First-principles data

gas-phase ligand-exchange reaction MoF₆ + Si₂H₆ → MoHF₅ + SiH₃SiH₂F by transition-state theory with Eckart tunneling on PBE0-D3(BJ)//ωB97X-D3(BJ) (remark: not checked against measurements) -> log₁₀ of the second-order rate constant (cm³ molecule⁻¹ s⁻¹) in the infinite-pressure limit at 100 °C -26.6, log₁₀ of the second-order rate constant (cm³ molecule⁻¹ s⁻¹) in the infinite-pressure limit at 200 °C -23.9, log₁₀ of the second-order rate constant (cm³ molecule⁻¹ s⁻¹) in the infinite-pressure limit at 300 °C -22.1, log₁₀ of the second-order rate constant (cm³ molecule⁻¹ s⁻¹) in the infinite-pressure limit at 400 °C -20.9
protolytic cleavage of a ligand from WCl₅ by CH₃CH(CH₃)OH yielding W(CH₃CH(CH₃)O)Cl₄ and HCl in the gas phase by transition-state theory with Eckart tunneling on PW6B95-D3(BJ)//ωB97X-D3(BJ) (remark: the same calculation in ωB97M-V missed its lab check on rates; overstated, as the saddle lies below the reactants; strong spin-orbit coupling is left out) -> log₁₀ of the second-order rate constant (cm³ molecule⁻¹ s⁻¹) in the infinite-pressure limit at 100 °C -13.5, log₁₀ of the second-order rate constant (cm³ molecule⁻¹ s⁻¹) in the infinite-pressure limit at 200 °C -13.9, log₁₀ of the second-order rate constant (cm³ molecule⁻¹ s⁻¹) in the infinite-pressure limit at 300 °C -14.1, log₁₀ of the second-order rate constant (cm³ molecule⁻¹ s⁻¹) in the infinite-pressure limit at 400 °C -14.2
gas-phase reaction SiCl(CH3)3 + SiH(NH2)3 → SiH(CH3)3 + SiCl(NH2)3, second reactant: a molecular model of a hydride on nitride; surface modeled: silicon nitride by transition-state theory with Eckart tunneling on r2SCAN-D4//ωB97X-D3(BJ) (remark: not checked against measurements) -> log₁₀ of the second-order rate constant (cm³ molecule⁻¹ s⁻¹) in the infinite-pressure limit at 100 °C -34.5, log₁₀ of the second-order rate constant (cm³ molecule⁻¹ s⁻¹) in the infinite-pressure limit at 200 °C -30.4, log₁₀ of the second-order rate constant (cm³ molecule⁻¹ s⁻¹) in the infinite-pressure limit at 300 °C -27.7, log₁₀ of the second-order rate constant (cm³ molecule⁻¹ s⁻¹) in the infinite-pressure limit at 400 °C -25.9
the gas-phase reaction CH3CH2SH + Si(NH2)(OSiH3)3 → NH3 + Si(OSiH3)3(SCH2CH3), second reactant: a molecular model of an amino group on oxide; surface modeled: silicon oxynitride by transition-state theory with Eckart tunneling on PBE0-D3(BJ)//ωB97X-D3(BJ) (remark: not checked against measurements) -> log₁₀ of the second-order rate constant (cm³ molecule⁻¹ s⁻¹) in the infinite-pressure limit at 100 °C -30.2, log₁₀ of the second-order rate constant (cm³ molecule⁻¹ s⁻¹) in the infinite-pressure limit at 200 °C -27.5, log₁₀ of the second-order rate constant (cm³ molecule⁻¹ s⁻¹) in the infinite-pressure limit at 300 °C -25.7, log₁₀ of the second-order rate constant (cm³ molecule⁻¹ s⁻¹) in the infinite-pressure limit at 400 °C -24.4
InF₃ + Si₂H₆ → In(SiH₃)F₂ + SiH₃F (silylation, gas phase) by transition-state theory with Eckart tunneling on PW6B95-D3(BJ)//ωB97X-D3(BJ) (remark: not checked against measurements) -> log₁₀ of the second-order rate constant (cm³ molecule⁻¹ s⁻¹) in the infinite-pressure limit at 100 °C -15.4, log₁₀ of the second-order rate constant (cm³ molecule⁻¹ s⁻¹) in the infinite-pressure limit at 200 °C -15.2, log₁₀ of the second-order rate constant (cm³ molecule⁻¹ s⁻¹) in the infinite-pressure limit at 300 °C -15.0, log₁₀ of the second-order rate constant (cm³ molecule⁻¹ s⁻¹) in the infinite-pressure limit at 400 °C -14.9
the gas-phase abstraction SiH2I2 + H → SiH2I + HI by transition-state theory with Eckart tunneling on PBE0-D3(BJ)//ωB97X-D3(BJ) -> log₁₀ of the second-order rate constant (cm³ molecule⁻¹ s⁻¹) in the infinite-pressure limit at 100 °C -11.4, log₁₀ of the second-order rate constant (cm³ molecule⁻¹ s⁻¹) in the infinite-pressure limit at 200 °C -11.2, log₁₀ of the second-order rate constant (cm³ molecule⁻¹ s⁻¹) in the infinite-pressure limit at 300 °C -11.0, log₁₀ of the second-order rate constant (cm³ molecule⁻¹ s⁻¹) in the infinite-pressure limit at 400 °C -10.8
gas-phase ligand exchange Pt(CH3)2(cod) + Si2H6 → PtH(CH3)(cod) + CH3SiH2SiH3, cod: 1,5-cyclooctadiene by transition-state theory with Eckart tunneling on PW6B95-D3(BJ)//ωB97X-D3(BJ) (remark: not checked against measurements; part of the path wasn't followed, so the barrier may be higher) -> log₁₀ of the second-order rate constant (cm³ molecule⁻¹ s⁻¹) in the infinite-pressure limit at 100 °C -23.5, log₁₀ of the second-order rate constant (cm³ molecule⁻¹ s⁻¹) in the infinite-pressure limit at 200 °C -21.8, log₁₀ of the second-order rate constant (cm³ molecule⁻¹ s⁻¹) in the infinite-pressure limit at 300 °C -20.7, log₁₀ of the second-order rate constant (cm³ molecule⁻¹ s⁻¹) in the infinite-pressure limit at 400 °C -19.9
gas-phase reaction WF6 + Si(OH)(CH3)(OSiH3)2 → W(OSi(CH3)(OSiH3)2)F5 + HF, second reactant: a molecular model of a silanol beside a methyl; surface modeled: a low-k organosilicate by transition-state theory with Eckart tunneling on r2SCAN-D4//ωB97X-D3(BJ) (remark: not checked against measurements) -> log₁₀ of the second-order rate constant (cm³ molecule⁻¹ s⁻¹) in the infinite-pressure limit at 100 °C -22.2, log₁₀ of the second-order rate constant (cm³ molecule⁻¹ s⁻¹) in the infinite-pressure limit at 200 °C -20.9, log₁₀ of the second-order rate constant (cm³ molecule⁻¹ s⁻¹) in the infinite-pressure limit at 300 °C -20.1, log₁₀ of the second-order rate constant (cm³ molecule⁻¹ s⁻¹) in the infinite-pressure limit at 400 °C -19.5